Calculated properties

According to r2SCAN, a Ga atom (bonded to 4 O; 3.00 Å from the defect) at an O vacancy (charge +2; the missing O was bonded to 2 In, 1 Ga and 1 Zn; nearest metals In at 2.3 Å, Zn at 2.5 Å, Ga at 2.8 Å, In at 2.8 Å and Ga at 3.0 Å) in a-In–Ga–Zn–O with cation ratio In:Ga:Zn = 1:1:2 (remark: not checked against measurements; a learned potential made the glass; without the cell's charged background, about 0.2 eV higher per unit of positive charge; with the core hole its sign may differ) has a Ga 1s XPS binding energy shift (initial-state approximation) referenced to the mean of all Ga sites in the defect-free film of 0.00 eV and a ΔEB(Ga 1s, initial state) with respect to the same site in the defect-free cell of 0.10 eV.
According to r2SCAN, a Ga atom (bonded to 4 O; 3.47 Å from the defect) at an O vacancy (charge 0; the missing O was bonded to 4 Zn; nearest metals Zn at 1.6 Å, Zn at 1.7 Å, Zn at 1.8 Å, Zn at 1.8 Å and Ga at 3.5 Å) in a-In–Ga–Zn–O with cation ratio In:Ga:Zn = 1:1:4 (remark: not checked against measurements; a learned potential made the glass; with the core hole its sign may differ) has a Ga 1s XPS binding energy shift (initial-state approximation) referenced to the mean of all Ga sites in the defect-free film of 0.24 eV and a ΔEB(Ga 1s, initial state) with respect to the same site in the defect-free cell of 0.00 eV.
At the r2SCAN level, a Ga atom (with a share of the trapped electrons; neighbours O at 1.86, 1.87 and 1.89 Å; nearest metal Ga at 2.58 Å; 2.88 Å from the defect) at interstitial H (charge -1; as a hydroxyl; nearest metals Zn at 2.6 Å, Ga at 2.6 Å, Zn at 2.7 Å, Zn at 2.8 Å and Ga at 2.9 Å) in amorphous GaZnO_x (Ga/Zn = 1/1) (remark: not checked against measurements; a learned potential made the glass; metals trap two of the electrons; without the cell's charged background, about 0.2 eV higher per unit of positive charge; with the core hole its sign may differ) shows a Ga 1s XPS binding energy shift (initial-state approximation) referenced to the mean of all Ga sites in the defect-free film of -0.05 eV and a ΔEB(Ga 1s, initial state) with respect to the same site in the defect-free cell of -0.03 eV.
According to r2SCAN, a Ga atom (bonded to 4 O; to 5 O without the defect; 3.29 Å from the defect) at an O vacancy (charge 0; the missing O was bonded to 2 In, 1 Ga and 1 Zn; nearest metals In at 1.8 Å, Zn at 1.9 Å, In at 2.3 Å, Zn at 3.2 Å and Ga at 3.2 Å) in a-In–Ga–Zn–O with cation ratio In:Ga:Zn = 1:3:2 (remark: not checked against measurements; a learned potential made the glass; includes a lasting rearrangement of the glass; with the core hole its sign may differ) has a Ga 1s XPS binding energy shift (initial-state approximation) referenced to the mean of all Ga sites in the defect-free film of 0.03 eV and a ΔEB(Ga 1s, initial state) with respect to the same site in the defect-free cell of 0.10 eV.
According to r2SCAN, a Ga atom (bonded to 5 O; to 4 O without the defect; 3.92 Å from the defect) at interstitial H (charge -1; as a hydroxyl; nearest metals Zn at 2.3 Å, Zn at 2.4 Å, In at 2.6 Å, Ga at 2.6 Å and Ga at 2.7 Å) in a-In–Ga–Zn–O with cation ratio In:Ga:Zn = 2:3:1 (remark: not checked against measurements; a learned potential made the glass; metals trap two of the electrons, and in HSE06 such forms are almost never as stable as charge +1; includes a lasting rearrangement of the glass; without the cell's charged background, about 0.2 eV higher per unit of positive charge; with the core hole its sign may differ) has a Ga 1s XPS binding energy shift (initial-state approximation) referenced to the mean of all Ga sites in the defect-free film of -0.41 eV and a ΔEB(Ga 1s, initial state) with respect to the same site in the defect-free cell of -0.41 eV.
At the r2SCAN level, a Ga atom (bonded to 4 O; 3.36 Å from the defect) at an O vacancy holding one H (charge +1; as H on metal; the missing O was bonded to 3 Ga; nearest metals Ga at 1.9 Å, Ga at 1.9 Å, Ga at 2.2 Å, Ga at 3.2 Å and Ga at 3.4 Å) in Ga₂O₃ in the amorphous phase (remark: not checked against measurements; a learned potential made the glass; without the cell's charged background, about 0.2 eV higher per unit of positive charge; with the core hole its sign may differ) shows a Ga 1s XPS binding energy shift (initial-state approximation) referenced to the mean of all Ga sites in the defect-free film of 0.44 eV and a ΔEB(Ga 1s, initial state) with respect to the same site in the defect-free cell of 0.28 eV.
According to r2SCAN, a Ga atom (bonded to 4 O; 3.63 Å from the defect) at an O vacancy (charge 0; the missing O was bonded to 2 In and 2 Ga; nearest metals In at 1.7 Å, Ga at 1.7 Å, In at 2.1 Å, Ga at 2.9 Å and Ga at 3.6 Å) in amorphous InGaO_x (In/Ga = 2/1) (remark: not checked against measurements; a learned potential made the glass; includes a lasting rearrangement of the glass; with the core hole its sign may differ) has a Ga 1s XPS binding energy shift (initial-state approximation) referenced to the mean of all Ga sites in the defect-free film of -0.04 eV and a ΔEB(Ga 1s, initial state) with respect to the same site in the defect-free cell of -0.14 eV.
According to r2SCAN, a Ga atom (bonded to 4 O; 2.12 Å from the defect) at an O vacancy (charge +2; the missing O was bonded to 2 Ga and 1 Zn; nearest metals Ga at 1.9 Å, Ga at 2.1 Å, Zn at 2.5 Å, Ga at 3.4 Å and Ga at 3.5 Å) in amorphous GaZnO_x (Ga/Zn = 2/1) (remark: not checked against measurements; a learned potential made the glass; without the cell's charged background, about 0.2 eV higher per unit of positive charge; with the core hole its sign may differ) has a Ga 1s XPS binding energy shift (initial-state approximation) referenced to the mean of all Ga sites in the defect-free film of 1.01 eV and a ΔEB(Ga 1s, initial state) with respect to the same site in the defect-free cell of 0.88 eV.
At the r2SCAN level, a Ga atom (neighbours O at 1.80, 1.81, 1.85 and 1.86 Å; nearest metal Zn at 2.97 Å; 2.17 Å from the defect) at interstitial H (charge +1; as a hydroxyl; nearest metals Ga at 2.2 Å, Zn at 2.3 Å, Zn at 2.3 Å, Zn at 2.7 Å and Zn at 2.8 Å) in a-In–Ga–Zn–O with cation ratio In:Ga:Zn = 1:3:6 (remark: not checked against measurements; a learned potential made the glass; includes a lasting rearrangement of the glass; without the cell's charged background, about 0.2 eV higher per unit of positive charge; with the core hole its sign may differ) shows a Ga 1s XPS binding energy shift (initial-state approximation) referenced to the mean of all Ga sites in the defect-free film of 0.00 eV and a ΔEB(Ga 1s, initial state) with respect to the same site in the defect-free cell of 0.60 eV.
At the r2SCAN level, a Ga atom (bonded to 5 O; 3.83 Å from the defect) at an O vacancy (charge 0; the missing O was bonded to 1 In and 3 Ga; nearest metals Ga at 1.6 Å, Ga at 1.7 Å, Ga at 2.3 Å, In at 2.7 Å and Ga at 3.2 Å) in amorphous InGaO_x (In/Ga = 1/2) (remark: not checked against measurements; a learned potential made the glass; with the core hole its sign may differ) shows a Ga 1s XPS binding energy shift (initial-state approximation) referenced to the mean of all Ga sites in the defect-free film of 0.04 eV and a ΔEB(Ga 1s, initial state) with respect to the same site in the defect-free cell of 0.11 eV.
According to r2SCAN, a Ga atom (bonded to 4 O; 3.32 Å from the defect) at interstitial H (charge +1; as a hydroxyl; nearest metals Ga at 2.4 Å, In at 2.8 Å, Ga at 2.8 Å, Ga at 3.0 Å and In at 3.1 Å) in a-In–Ga–Zn–O with cation ratio In:Ga:Zn = 1:4:1 (remark: not checked against measurements; a learned potential made the glass; without the cell's charged background, about 0.2 eV higher per unit of positive charge; with the core hole its sign may differ) has a Ga 1s XPS binding energy shift (initial-state approximation) referenced to the mean of all Ga sites in the defect-free film of 0.10 eV and a ΔEB(Ga 1s, initial state) with respect to the same site in the defect-free cell of 0.15 eV.
At the r2SCAN level, a Ga atom (bonded to 5 O; to 4 O without the defect; 2.51 Å from the defect) at interstitial H (charge +1; as a hydroxyl; nearest metals Ga at 2.5 Å, Ga at 2.5 Å, Zn at 2.9 Å, In at 3.0 Å and In at 3.9 Å) in a-In–Ga–Zn–O with cation ratio In:Ga:Zn = 1:2:1 (remark: not checked against measurements; a learned potential made the glass; without the cell's charged background, about 0.2 eV higher per unit of positive charge; with the core hole its sign may differ) shows a Ga 1s XPS binding energy shift (initial-state approximation) referenced to the mean of all Ga sites in the defect-free film of 0.46 eV and a ΔEB(Ga 1s, initial state) with respect to the same site in the defect-free cell of 0.24 eV.